Simulation summary

According to SevenNet-0 (machine-learned potential), Ca2Rh3Pt2B4 in Fmmm, no. 69 has a Hill-averaged shear modulus G_H of 41.04 GPa, a Young's modulus (Voigt–Reuss–Hill average) of 113.8 GPa, a ν_H of 0.387, a longitudinal wave velocity of the polycrystalline aggregate of 5.061 km s⁻¹, a S-wave velocity of the polycrystalline material of 2.175 km s⁻¹ and a θ_D from elastic constants of 301.4 K.
According to GFN1-xTB (tight binding), GaAl2P2As in I-4m2 has a Hill-averaged shear modulus G_H of 34.75 GPa, a Young's modulus (Voigt–Reuss–Hill average) of 89.10 GPa, a C11 of 122.0 GPa, a C12 of 29.92 GPa, a C13 of 52.77 GPa and a C33 of 98.78 GPa.
According to PET-MAD-S 1.6 (machine-learned potential), K2Li4LaAcAs4 in C2/m, no. 12 has a Hill-averaged shear modulus G_H of 27.25 GPa, a Young's modulus (Voigt–Reuss–Hill average) of 63.66 GPa, a highest Gamma-point phonon wavenumber of the calculated cell of 392.0 cm-1, an E_mix (ref. KLi2AcAs2 and KLi2LaAs2, both P-3m1) of 3.665 meV atom⁻¹, a ν_H of 0.168 and a longitudinal wave velocity of the polycrystalline aggregate of 4.015 km s⁻¹.
According to PBEsol, Ga5AlAs4Bi2 in P3m1, no. 156 has a Hill-averaged shear modulus G_H of 26.81 GPa, a Young's modulus (Voigt–Reuss–Hill average) of 69.50 GPa, a C11 of 92.55 GPa, a C12 of 41.87 GPa, a C13 of 31.85 GPa and a C33 of 115.5 GPa.
According to PBEsol, In4S4TeSe in Imm2, no. 44 has a Hill-averaged shear modulus G_H of 10.68 GPa, a Young's modulus (Voigt–Reuss–Hill average) of 26.50 GPa, a ν_H of 0.240, a longitudinal wave velocity of the polycrystalline aggregate of 2.701 km s⁻¹ and a S-wave velocity of the polycrystalline material of 1.580 km s⁻¹.
According to PET-OMat-S (machine-learned potential), Mg6TiO8 in Fm-3m has a Hill-averaged shear modulus G_H of 94.51 GPa, a Young's modulus (Voigt–Reuss–Hill average) of 230.3 GPa, a C11 of 230.8 GPa, a C12 of 88.80 GPa, a C44 of 114.4 GPa and a ν_H of 0.218.
According to PBEsol, CaMgGe in Pnma, no. 62 has a Hill-averaged shear modulus G_H of 39.57 GPa, a Young's modulus (Voigt–Reuss–Hill average) of 94.06 GPa, a ν_H of 0.189, a longitudinal wave velocity of the polycrystalline aggregate of 5.557 km s⁻¹, a S-wave velocity of the polycrystalline material of 3.443 km s⁻¹ and a θ_D from elastic constants of 399.1 K.
According to SevenNet-l3i5 (machine-learned potential), Sc3HfAl2Rh6 in Immm, no. 71 has a Hill-averaged shear modulus G_H of 28.03 GPa, a Young's modulus (Voigt–Reuss–Hill average) of 79.66 GPa, a highest Gamma-point phonon wavenumber of the calculated cell of 259.4 cm-1, an E_mix (ref. ScHfRh2 and ScAlRh2, both Fm-3m) of 23.13 meV atom⁻¹, a ν_H of 0.421 and a longitudinal wave velocity of the polycrystalline aggregate of 4.906 km s⁻¹.
According to SevenNet-0+D3(BJ) (machine-learned potential), SrGeSn2O6 in Imm2 has a Hill-averaged shear modulus G_H of 46.25 GPa, a Young's modulus (Voigt–Reuss–Hill average) of 123.0 GPa, a ν_H of 0.330, a longitudinal wave velocity of the polycrystalline aggregate of 5.531 km s⁻¹, a S-wave velocity of the polycrystalline material of 2.787 km s⁻¹ and a θ_D from elastic constants of 388.2 K.
According to PET-OMAD-S (machine-learned potential), LaIr2SiAs in I4mm has a Hill-averaged shear modulus G_H of 83.76 GPa, a Young's modulus (Voigt–Reuss–Hill average) of 211.6 GPa, a C11 of 268.4 GPa, a C12 of 112.9 GPa, a C13 of 91.86 GPa and a C33 of 220.4 GPa.
According to PET-OMAD-S (machine-learned potential), Cu2HgSiS2Se2 in Fmm2, no. 42 has a Hill-averaged shear modulus G_H of 24.11 GPa, a Young's modulus (Voigt–Reuss–Hill average) of 65.07 GPa, a ν_H of 0.349, a longitudinal wave velocity of the polycrystalline aggregate of 4.201 km s⁻¹, a S-wave velocity of the polycrystalline material of 2.021 km s⁻¹ and a θ_D from elastic constants of 247.9 K.
At the LDA level, B2CTe in I-42d, no. 122 shows a Hill-averaged shear modulus G_H of 152.2 GPa, a Young's modulus (Voigt–Reuss–Hill average) of 357.5 GPa, a C11 of 360.4 GPa, a C12 of 66.02 GPa, a C13 of 115.3 GPa and a C33 of 333.2 GPa.
According to PET-OMat-S (machine-learned potential), CuNb2Sb3 in P-4m2, no. 115 has a Hill-averaged shear modulus G_H of 60.95 GPa, a Young's modulus (Voigt–Reuss–Hill average) of 154.7 GPa, a C11 of 151.0 GPa, a C12 of 102.4 GPa, a C13 of 72.32 GPa and a C33 of 209.4 GPa.
According to PET-OMAD-S (machine-learned potential), ZnTiN2 in I-42d has a Hill-averaged shear modulus G_H of 54.48 GPa, a Young's modulus (Voigt–Reuss–Hill average) of 147.2 GPa, a C11 of 210.7 GPa, a C12 of 134.0 GPa, a C13 of 143.0 GPa and a C33 of 218.9 GPa.
At the SevenNet-l3i5 (machine-learned potential) level, RbMg4SbBi2 in P4/mmm, no. 123 shows a Hill-averaged shear modulus G_H of 5.42 GPa, a Young's modulus (Voigt–Reuss–Hill average) of 14.78 GPa, a C11 of 28.09 GPa, a C12 of 11.26 GPa, a C13 of 13.54 GPa and a C33 of 28.59 GPa.
At the MACE-MPA-0 (machine-learned potential) level, Ga2Al2N3P in Cmm2, no. 35 shows a Hill-averaged shear modulus G_H of 63.07 GPa, a Young's modulus (Voigt–Reuss–Hill average) of 161.4 GPa, a ν_H of 0.280, a Vickers hardness predicted by an empirical model of 9.524 GPa, a longitudinal wave velocity of the polycrystalline aggregate of 7.012 km s⁻¹ and a S-wave velocity of the polycrystalline material of 3.877 km s⁻¹.
At the PBEsol level, In2GaN3 in Pm, no. 6 shows a Hill-averaged shear modulus G_H of 64.08 GPa, a Young's modulus (Voigt–Reuss–Hill average) of 168.1 GPa, a ν_H of 0.311, a Vickers hardness predicted by an empirical model of 9.676 GPa, a longitudinal wave velocity of the polycrystalline aggregate of 5.894 km s⁻¹ and a S-wave velocity of the polycrystalline material of 3.085 km s⁻¹.
At the PBEsol level, FrK3Br4 in Cmmm, no. 65 shows a Hill-averaged shear modulus G_H of 6.99 GPa, a Young's modulus (Voigt–Reuss–Hill average) of 18.02 GPa, a ν_H of 0.289, a longitudinal wave velocity of the polycrystalline aggregate of 2.587 km s⁻¹ and a S-wave velocity of the polycrystalline material of 1.410 km s⁻¹.
According to PET-MAD-S 1.6 (machine-learned potential), TiNbPt6 in P4/mmm, no. 123 has a Hill-averaged shear modulus G_H of 115.4 GPa, a Young's modulus (Voigt–Reuss–Hill average) of 291.3 GPa, a C11 of 350.4 GPa, a C12 of 132.4 GPa, a C13 of 130.5 GPa and a C33 of 347.7 GPa.
According to PBEsol, ZnMoN2 in P63/mmc, no. 194 has a Hill-averaged shear modulus G_H of 114.2 GPa, a Young's modulus (Voigt–Reuss–Hill average) of 301.3 GPa, a C11 of 532.8 GPa, a C12 of 202.3 GPa and a C13 of 139.0 GPa.
According to vdW-DF2, NaInTe2 in R-3m has a Hill-averaged shear modulus G_H of 11.69 GPa, a Young's modulus (Voigt–Reuss–Hill average) of 29.79 GPa, a C11 of 41.15 GPa, a C12 of 18.34 GPa, a C13 of 12.29 GPa and a C33 of 32.84 GPa.
At the PET-OMAD-S (machine-learned potential) level, Zr3In in P63/mmc, no. 194 shows a Hill-averaged shear modulus G_H of 41.72 GPa, a Young's modulus (Voigt–Reuss–Hill average) of 109.8 GPa, a C11 of 154.2 GPa, a C12 of 79.07 GPa, a C13 of 63.36 GPa and a C33 of 174.0 GPa.
At the MACE-MPA-0 (machine-learned potential) level, Sc2CaSnO6 in R3, no. 146 shows a Hill-averaged shear modulus G_H of 68.74 GPa, a Young's modulus (Voigt–Reuss–Hill average) of 178.2 GPa, a C11 of 257.4 GPa, a C12 of 119.0 GPa, a C13 of 88.73 GPa and a C33 of 213.7 GPa.
According to HISS, Cs2MoBr5 in P4/mmm, no. 123 (remark: not the ground state) has a Hill-averaged shear modulus G_H of 6.48 GPa, a Young's modulus (Voigt–Reuss–Hill average) of 16.21 GPa, a C11 of 17.02 GPa, a C12 of 2.02 GPa, a C13 of 4.97 GPa and a C33 of 54.63 GPa.